DFT results

crystal  symmetry  functional  remark  result
HgPb2S2I2  C2/m, no. 12  r2SCAN shifted to the HSE06 gap + spin-orbit coupling  -  computed absorption onset energy minus bandgap 0.09 eV; E_onset (direct absorption, α = 10/μm) 2.79 eV; α_direct at λ = 589 nm 0.00 per μm; η_max of an ideal 0.5 μm thick solar cell (direct transitions only) 10.6 %
Hg3AsI3  Pm, no. 6  r2SCAN+rVV10 shifted to the HSE06 gap  -  computed absorption onset energy minus bandgap 0.03 eV; E_onset (direct absorption, α = 10/μm) 1.91 eV; α_direct at λ = 589 nm 13 per μm; η_max of an ideal 0.5 μm thick solar cell (direct transitions only) 30.8 %
rubidium protactinium uranium nitride Rb3Pa3UN8  R-3m, no. 166  r2SCAN shifted to the HSE06 gap + spin-orbit coupling  -  computed absorption onset energy minus bandgap 0.39 eV; E_onset (direct absorption, α = 10/μm) 3.61 eV; α_direct at λ = 589 nm 0.00 per μm; η_max of an ideal 0.5 μm thick solar cell (direct transitions only) 5.4 %
calcium copper neptunium selenide CaCuNpSe3  Cmcm, no. 63  r2SCAN shifted to the HSE06 gap  -  computed absorption onset energy minus bandgap 0.32 eV; E_onset (direct absorption, α = 10/μm) 2.45 eV; α_direct at λ = 589 nm 7.1 per μm; η_max of an ideal 0.5 μm thick solar cell (direct transitions only) 23.4 %
alpha-osmium tetraphosphide  -  r2SCAN shifted to the HSE06 gap  -  computed absorption onset energy minus bandgap 0.56 eV; E_onset (direct absorption, α = 10/μm) 2.53 eV; α_direct at λ = 589 nm 4.9 per μm; η_max of an ideal 0.5 μm thick solar cell (direct transitions only) 16.7 %
vanadium oxyphosphate  C2/c, no. 15  r2SCAN shifted to the HSE06 gap  -  computed absorption onset energy minus bandgap 0.29 eV; E_onset (direct absorption, α = 10/μm) 2.83 eV; α_direct at λ = 589 nm 0.00 per μm; η_max of an ideal 0.5 μm thick solar cell (direct transitions only) 9.6 %
K2BaRuO4  I-4m2  r2SCAN shifted to the HSE06 gap  -  computed absorption onset energy minus bandgap 0.13 eV; E_onset (direct absorption, α = 10/μm) 3.67 eV; α_direct at λ = 589 nm 6.3 per μm; η_max of an ideal 0.5 μm thick solar cell (direct transitions only) 19.0 %
Tl2GeSe2S  C2/m, no. 12  r2SCAN+rVV10 shifted to the HSE06 gap  -  computed absorption onset energy minus bandgap 0.37 eV; E_onset (direct absorption, α = 10/μm) 2.41 eV; α_direct at λ = 589 nm 0.00 per μm; η_max of an ideal 0.5 μm thick solar cell (direct transitions only) 15.5 %
sodium holmium thulium selenide Na4Ho3TmSe8  R-3m, no. 166  r2SCAN+rVV10 shifted to the HSE06 gap  4f levels left out  computed absorption onset energy minus bandgap 0.98 eV; E_onset (direct absorption, α = 10/μm) 3.70 eV; α_direct at λ = 589 nm 0.00 per μm; η_max of an ideal 0.5 μm thick solar cell (direct transitions only) 0.7 %
C28H20N4O10  P-1, no. 2  r2SCAN+rVV10 shifted to the HSE06 gap  -  computed absorption onset energy minus bandgap 0.02 eV; E_onset (direct absorption, α = 10/μm) 2.65 eV; α_direct at λ = 589 nm 0.00 per μm; η_max of an ideal 0.5 μm thick solar cell (direct transitions only) 15.2 %
2H-NbLiS2  P63/mmc, no. 194  r2SCAN shifted to the HSE06 gap  -  computed absorption onset energy minus bandgap 0.81 eV; E_onset (direct absorption, α = 10/μm) 1.97 eV; η_max of an ideal 0.5 μm thick solar cell (direct transitions only) 11.9 %
MgNiMoO(PO4)2  Pnma  r2SCAN+U shifted to the HSE06 gap  -  computed absorption onset energy minus bandgap 0.12 eV; E_onset (direct absorption, α = 10/μm) 3.91 eV; α_direct at λ = 589 nm 0.28 per μm; η_max of an ideal 0.5 μm thick solar cell (direct transitions only) 11.0 %